Simulation summary

Q: What does r2SCAN give for Ta substituting for Ni at the Σ5 (310)[001] symmetric tilt grain boundary in NiAl with the CsCl structure (substitutional at the most open Ni site, one solute per 0.78 nm²) (remark: not checked against measurements)?
A: The segregation energy from a substitutional site in bulk NiAl (negative if bound) is -2.23 eV.